Calculated properties

According to DFT-PBEsol, ordered Ba₀.₅Sr₀.₅HfO₃ in Cmmm has a unit-cell edge length a of 8.209 Å, a b-axis length of 8.248 Å and a c lattice constant of 4.135 Å.

According to HSE06@PBE, a two-dimensional structure of ordered Sn₀.₅Ge₀.₅S₂ has a VBM depth below vacuum of 7.0 eV.

According to DFT-PBEsol, the (11-20) surface of GaScN2 in R3m (5.0 Å film) has a VBM depth below vacuum of 4.3 eV.

According to DFT-PBEsol, ordered Ba₀.₅Sr₀.₅ZrO₃ in Fm3̄m has a cell volume per atom of 14 Å3/atom.

According to PET-OMat-S+D3(BJ) (machine-learned potential), As substituting for Se in MoSeTe in P-6m2 (1 in 8) has a substitution energy E_sub of 1.0 eV.

At the DFT-PBEsol level, ordered ZnSn₀.₅Si₀.₂₅Ge₀.₂₅O₃ in R3 (remark: doubtful: it includes the strain energy of another functional's geometry) shows an E_form of -1.8 eV/atom.

According to PBE0@PBE, the (11-20) surface of BaCaF4 in R-3m (6.2 Å film) has a theoretical energy band gap of 7.9 eV.

At the DFT-PBE level, a Nb₂S₅(0 1 0) slab in Pmmn (22.6 Å thick) (remark: doubtful: it includes the strain energy of another functional's geometry) shows a specific surface energy of 0.3 J/m^2.

At the DFT-PBEsol level, a neutral lattice vacancy (V_Pd) in fcc Pd (relative to the pure elements, supercell of 27 atoms) shows a formation enthalpy of 1.5 eV. Experiment gives Pd (fcc, Fm-3m) a vacancy formation energy of 1.85 eV.

According to DFT-PBEsol, a Fe₂As(0 0 1) slab in P4/nmm (5.8 Å thick) has an average nearest-neighbor distance of 2.452 Å, a separation of the film's two opposite outermost atomic planes of 3.508 Å and a separation of the closest pair of atoms of 2.427 Å.

According to PBE+D3, a sheet of BiSb3Te6 in Cm (1 layer) has a VBM depth below vacuum of 5.0 eV.

According to DFT-PBE, a neutral O vacancy in Cu2O in Pn-3m (48-atom cell, O-rich) (remark: doubtful) has a formation enthalpy of 2.2 eV.

At the SevenNet-l3i5 (machine-learned potential) level, a neutral vacancy on the N sublattice (V_N) (site 2 of 4) in ordered Sc₀.₈₇₅Al₀.₁₂₅N in C2/m (relative to the pure elements, supercell of 32 atoms) shows a formation enthalpy of 3.2 eV.

At the DFT-r2SCAN level, a (1 1 0)-oriented surface of galena (PbS) in Fm3̄m (4.3 Å thick) (remark: doubtful: it includes the strain energy of another functional's geometry) shows a specific surface energy of 0.2 J/m^2.

According to r2SCAN+D3(BJ)-ATM, a Si atom occupying an As lattice site (Si_As) (6-fold site) in As₂S₃ in C2/m (1 of 12 replaced) (remark: doubtful: it includes the strain energy of another functional's geometry) has a substitution energy E_sub of -0.8 eV.

According to DFT-PBEsol, a neutral vacancy on the Zn sublattice (V_Zn) in ordered Zn₂Sn₀.₅Si₀.₅O₄ in F4̄3m (28-atom host supercell) (remark: doubtful: the moment doesn't fit the electron count, so bands are partly filled on this k-mesh) has a total spin moment per cell of 1.113 μ_B and a max. atomic spin moment ms of 0.131 μ_B.

At the MACE-MPA-0 (machine-learned potential) level, HfTi₂N₃ in P3̄m1 (remark: without LO-TO splitting) shows a highest phonon wavenumber at q = 0 (without LO–TO splitting) of 510 cm⁻¹.

According to WC, a (010)-cut slab of Ta₂O₅ (about 13 Å thick, with selenium in place of the outermost oxygen) has a WF of 4.3 eV.

According to DFT-PBE, HfTaCN in P1 has a density of states N(E) averaged over approximately EF ± 0.4 eV of 0.252 states/eV per atom.

At the optB88-vdW level, a neutral Mo-on-Hf antisite defect (Mo_Hf) in ordered Hf₀.₅Zr₀.₅W₀.₅Mo₁.₅ in R3m (24-atom host supercell) shows a density of states N(E) averaged over approximately EF ± 0.4 eV of 0.641 states/eV per atom.

At the DFT-PBEsol level, NbCo2 in Fd-3m shows a unit-cell edge length a of 6.637 Å. As measured, it has a = 6.74 Å (Cu2Mg type (C15)).

At the DFT-PBE level, a Sc₅AlN₆(1 0 0) slab in C2/m (13.4 Å thick) shows a VBM depth below vacuum of 3.3 eV.

According to GFN1-xTB (tight binding), InAl₂BP₄ in Pm has a cell volume per atom of 20 Å3/atom.

At the DFT (LDA) level, As substituting for Sn in GeSi2C2Sn in I-4m2 (1 in 5) shows a density of states N(E) averaged over approximately EF ± 0.4 eV of 0.109 states/eV per atom.

At the DFT-PBE level, SnSi₂Ge₃ in I4̄m2 (remark: without LO-TO splitting) shows a highest phonon wavenumber at q = 0 (without LO–TO splitting) of 377 cm⁻¹.

According to optB88-vdW, the (10-10) surface of LiC6 in P6/mmm (11.2 Å film) has a density of states N(E) averaged over approximately EF ± 0.2 eV of 0.270 states/eV per atom.

At the DFT-PBE level, Hf3ZrO8 in P-42m shows an E_form of -3.4 eV/atom.

At the DFT-PBEsol level, a neutral interstitial H atom (Hᵢ) in HfSnGe₂O₈ in Cmm2 (relative to the pure elements, supercell of 24 atoms) shows a formation enthalpy of 1.0 eV.

At the DFT-r2SCAN level, an Al₂NP(112̄0) slab in P3m1 (8.7 Å thick) shows a specific surface energy of 0.4 J/m^2.

At the GFN1-xTB (tight binding) level, Ge₇C in P4̄3m shows a calculated Vickers hardness (empirical relation) of 5.470 GPa, a vL (polycrystal) of 5.099 km/s, an isotropic aggregate VS of 2.670 km/s and a Debye temperature derived from elastic moduli of 321.0 K.

At the DFT-r2SCAN level, a tetragonal AgInS₂(1 1 0) slab (8.4 Å thick) shows an electron affinity of 4.6 eV.

At the DFT-PBEsol level, a NbIrSi(0 1 0) slab in Pnma (7.6 Å thick) shows a specific surface energy of 3.1 J/m^2.